Simulation summary

At the DFT-PBEsol level, Zn3CdSe4 (Cm) shows a transverse speed of sound in a polycrystal of 2.065 km/s and an elastic Debye temperature of 239.7 K.
According to DFT-PBEsol, MoTa₂B₆ (R3̄m) has a transverse speed of sound in a polycrystal of 4.235 km/s and an elastic Debye temperature of 675.0 K.
At the DFT-PBEsol level, AgNiMg₂Sb₂ (P4̄m2) shows a transverse speed of sound in a polycrystal of 2.476 km/s and an elastic Debye temperature of 301.7 K.
At the DFT-PBEsol level, Pb₃MgSe₄ (Pm3̄m) shows a transverse speed of sound in a polycrystal of 2.045 km/s and an elastic Debye temperature of 226.1 K.
According to DFT-PBEsol, ordered Ba₀.₂₅Ca₀.₇₅S (Pm3̄m) has a transverse speed of sound in a polycrystal of 3.316 km/s and an elastic Debye temperature of 373.3 K.
At the PET-OMAD-S (machine-learned potential) level, Cd4TeS3 (P-43m) shows a transverse speed of sound in a polycrystal of 1.745 km/s and an elastic Debye temperature of 195.3 K.
At the optB88-vdW level, GaBP₂ (P4̄m2) shows a transverse speed of sound in a polycrystal of 4.696 km/s and an elastic Debye temperature of 613.2 K.
According to DFT (LDA), ordered Mg₂Si₀.₅Ge₀.₅ (P4/mmm) has a transverse speed of sound in a polycrystal of 4.142 km/s and an elastic Debye temperature of 495.3 K.
At the PET-OMAD-S (machine-learned potential) level, ordered KMg₀.₅Zn₀.₅F₃ (Fm3̄m) shows a transverse speed of sound in a polycrystal of 3.327 km/s and an elastic Debye temperature of 468.6 K.
At the PET-OMAD-S (machine-learned potential) level, ordered Zn₀.₅Cd₀.₅S (P4̄m2) shows a transverse speed of sound in a polycrystal of 2.303 km/s and an elastic Debye temperature of 275.3 K.
According to PET-OMAD-S (machine-learned potential), ordered InSb₀.₅As₀.₅ (P4̄m2) has a transverse speed of sound in a polycrystal of 1.955 km/s and an elastic Debye temperature of 206.0 K.
According to PET-OMAD-S (machine-learned potential), W₃Cr (Fm3̄m) has a transverse speed of sound in a polycrystal of 2.494 km/s and an elastic Debye temperature of 340.0 K.
At the DFT-PBEsol level, O3-RhNaO₂ ((0001) biaxial strain, ε = +1%) shows a transverse speed of sound in a polycrystal of 3.422 km/s and an elastic Debye temperature of 510.8 K.
According to DFT-PBEsol, W₃Ta (Cmmm) has a transverse speed of sound in a polycrystal of 2.643 km/s and an elastic Debye temperature of 348.2 K.
According to DFT-PBEsol, AlB₂N₃ (I4̄m2) ((001) biaxial strain, ε = +0.8%) has a transverse speed of sound in a polycrystal of 8.031 km/s and an elastic Debye temperature of 1357 K.
According to PET-OMAD-S (machine-learned potential), K4HF3 (Pm-3m) has a transverse speed of sound in a polycrystal of 2.609 km/s and an elastic Debye temperature of 321.9 K.
According to DFT-PBEsol, BiLa₂Sb (P4/mmm) has a transverse speed of sound in a polycrystal of 2.007 km/s and an elastic Debye temperature of 204.7 K.
According to PET-OMAD-S (machine-learned potential), BaSrMg4Sb4 (C2/m) has a transverse speed of sound in a polycrystal of 2.346 km/s and an elastic Debye temperature of 247.5 K.
According to DFT-PBEsol, CrB-type CaSi (Cmcm) has a transverse speed of sound in a polycrystal of 4.086 km/s and an elastic Debye temperature of 472.2 K.
At the DFT-PBEsol level, PtS (P42/mmc) (-0.75% uniaxial strain along [001]) shows a transverse speed of sound in a polycrystal of 1.790 km/s and an elastic Debye temperature of 229.1 K.
At the PET-OMAD-S (machine-learned potential) level, Rh₃LiNa₂O₆ (C2/m) shows a transverse speed of sound in a polycrystal of 3.143 km/s and an elastic Debye temperature of 479.2 K.
At the PET-OMAD-S (machine-learned potential) level, In₂AlCu₃O₆ (C2/m) shows a transverse speed of sound in a polycrystal of 2.966 km/s and an elastic Debye temperature of 429.3 K.
At the PET-OMAD-S (machine-learned potential) level, Na4ICl3 (Pm-3m) shows a transverse speed of sound in a polycrystal of 2.177 km/s and an elastic Debye temperature of 245.3 K.
At the DFT-PBEsol level, Ta₂ScYO₈ (P2) shows a transverse speed of sound in a polycrystal of 2.642 km/s and an elastic Debye temperature of 384.7 K.
According to DFT (LDA), Ca₄Se₃O (Pm3̄m) has a transverse speed of sound in a polycrystal of 3.306 km/s and an elastic Debye temperature of 389.0 K.
According to DFT-PBEsol, Al₃Cu (Cmmm) has a transverse speed of sound in a polycrystal of 3.274 km/s and an elastic Debye temperature of 444.7 K.
At the DFT-PBEsol level, Mg₂CaN₂ (P3̄m1) ((0001) biaxial strain, ε = -1.6%) shows a transverse speed of sound in a polycrystal of 5.134 km/s and an elastic Debye temperature of 724.4 K.
According to PET-OMAD-S (machine-learned potential), Ag₂ZnLa₃ (P3̄m1) has a transverse speed of sound in a polycrystal of 0.982 km/s and an elastic Debye temperature of 112.0 K.
At the PET-OMAD-S (machine-learned potential) level, OsRuSi₂ (P4/mmm) shows a transverse speed of sound in a polycrystal of 3.252 km/s and an elastic Debye temperature of 466.1 K.
At the PET-OMAD-S (machine-learned potential) level, ZrTi3Ni4Sn4 (P-43m) shows a transverse speed of sound in a polycrystal of 3.029 km/s and an elastic Debye temperature of 387.9 K.
At the DFT-PBEsol level, ordered Mg₀.₂₅Zn₀.₇₅O (Pm3̄m) shows a transverse speed of sound in a polycrystal of 3.674 km/s and an elastic Debye temperature of 573.7 K.
According to DFT (LDA), RhIr (P4/mmm) has a transverse speed of sound in a polycrystal of 3.458 km/s and an elastic Debye temperature of 479.6 K.